r²SCAN+SOC run on magnesium hexafluorostannate (MgSnF6) (R-3), (11-20) face, d_slab = 8.0 Å (remark: doubtful: it includes the strain energy of another functional's geometry) finished: surface energy per unit area = 0.77 J/m2
DFT-HSE06 run on AlCuPdZn (P4mm), (110) face, d_slab = 12.9 Å (remark: doubtful: it includes the strain energy of another functional's geometry) finished: surface energy per unit area = 1.21 J/m2
SCAN+rVV10 run on HfZrAuAg (P4mm), (110) surface, 9.8 Å film (remark: doubtful: it includes the strain energy of another functional's geometry) finished: surface energy per unit area = 1.81 J/m2
BEEF-vdW run on Cu7Rh3 (C2/m), (110) face, d_slab = 14.1 Å (remark: doubtful: it includes the strain energy of another functional's geometry) finished: surface energy per unit area = 1.71 J/m2
PET-OMat-S (machine-learned potential) run on Hf2Ni2Ti (Immm), (001) face, d_slab = 8.4 Å finished: surface energy per unit area = 1.64 J/m2
HISS run on CN4Sc5 (I4/m), (100) face, d_slab = 10.7 Å (remark: doubtful: it includes the strain energy of another functional's geometry) finished: surface energy per unit area = 1.98 J/m2
DFT-PBEsol run on Sb2Sr (P2_1/m), (010) face, d_slab = 6.5 Å finished: surface energy per unit area = 0.71 J/m2
DFT-PBEsol run on Co2ZnAl3 (P4/mmm), (110) surface, 4.0 Å film finished: surface energy per unit area = 1.81 J/m2
DFT-r2SCAN run on Fe6NiPt5 (Immm), (001) face, d_slab = 11.2 Å finished: surface energy per unit area = 2.22 J/m2
DFT-r2SCAN run on AuBiNiSn (P3m1), (11-20) face, d_slab = 4.2 Å finished: surface energy per unit area = 0.62 J/m2
DFT-PBEsol run on MoTi5 (P-1), (001) face, d_slab = 13.2 Å finished: surface energy per unit area = 1.95 J/m2
DFT-r2SCAN run on Ag3Pd (Pmmn), (100) face, d_slab = 7.0 Å finished: surface energy per unit area = 1.05 J/m2
SevenNet-0 (machine-learned potential) run on AgScSn (P-6m2), (11-20) face, d_slab = 11.7 Å finished: surface energy per unit area = 0.90 J/m2
PET-OMat-S (machine-learned potential) run on As2Ga5N2P (R3m), (11-20) face, d_slab = 5.5 Å (remark: doubtful: the cell's symmetry or starting geometry may have kept it from a lower structure) finished: surface energy per unit area = 0.45 J/m2
DFT-PBEsol run on Ti7Rh (Immm), (100) surface, 6.1 Å film finished: surface energy per unit area = 2.16 J/m2
SevenNet-0 (machine-learned potential) run on Ni6Se2Sn (I4mm), (100) face, d_slab = 5.5 Å finished: surface energy per unit area = 0.88 J/m2
PET-OMat-S (machine-learned potential) run on BaGa6Mg2 (Immm), (100) face, d_slab = 8.6 Å finished: surface energy per unit area = 0.61 J/m2
EAM (force field) run on CuPtZr4 (I422), (100) face, d_slab = 10.0 Å finished: surface energy per unit area = 1.77 J/m2
DFT-r2SCAN run on Cu2MgY2 (P4/mbm), (100) face, d_slab = 3.8 Å finished: surface energy per unit area = 1.29 J/m2
DFT-PBEsol run on AlIn4N5 (I-4m2), (100) face, d_slab = 3.4 Å (remark: doubtful: the cells may differ in a second way, such as a distortion that only some of them made, so their differences needn't come from the stated change) finished: surface energy per unit area = 1.01 J/m2
DFT-HSE06 run on Co6NbTi5 (Immm), (001) face, d_slab = 11.7 Å (remark: doubtful: it includes the strain energy of another functional's geometry) finished: surface energy per unit area = 2.68 J/m2
SevenNet-0 (machine-learned potential) run on Pd3Pt (P-6m2), (11-20) face, d_slab = 8.2 Å finished: surface energy per unit area = 1.48 J/m2
DFT-PBEsol run on FeNi5 (Pmmm), (110) face, d_slab = 6.0 Å finished: surface energy per unit area = 2.33 J/m2
DFT-HSE06 run on Na2RbSe4Ta (I-42m), (100) face, d_slab = 3.8 Å finished: surface energy per unit area = 0.21 J/m2
vdW-DF3-opt1 run on Au3Ca2Pd2 (C2/m), (100) face, d_slab = 13.4 Å (remark: doubtful: it includes the strain energy of another functional's geometry) finished: surface energy per unit area = 1.06 J/m2
HSE12s+SOC run on BiInSn3 (P2_1/m), (001) face, d_slab = 8.7 Å (remark: doubtful: it includes the strain energy of another functional's geometry) finished: surface energy per unit area = 0.28 J/m2
DFT-PBEsol run on Ge2RuZr2 (P4/mbm), (100) face, d_slab = 9.7 Å finished: surface energy per unit area = 2.11 J/m2
DFT-r2SCAN run on Fe3Co2Ni3 (P4mm), (110) surface, 5.2 Å film finished: surface energy per unit area = 2.48 J/m2
vdW-DF3-opt2 run on As2CaSrZn (Cmc2_1), (010) face, d_slab = 8.2 Å (remark: doubtful: it includes the strain energy of another functional's geometry) finished: surface energy per unit area = 0.87 J/m2
DFT-PBEsol run on Rh2Ga5 (C2/c), (001) surface, 3.6 Å film finished: surface energy per unit area = 1.34 J/m2
DFT-HSE06 run on GeSiZr4 (P4/mcc), (101) face, d_slab = 8.3 Å (remark: doubtful: it includes the strain energy of another functional's geometry) finished: surface energy per unit area = 2.11 J/m2
DFT-r2SCAN run on ZrCu2Sn (P63/mmc), (10-10) surface, 11.1 Å film finished: surface energy per unit area = 1.86 J/m2